Calculated properties

Mn(MeCp)(CO)3 adsorbed on α-cristobalite SiO2(101) with 4.9 single silanols per nm², molecularly adsorbed at 0.61 per nm² | r2SCAN+rVV10 (remark: this method missed its lab check) | adsorption energy (negative if bound) -0.75 eV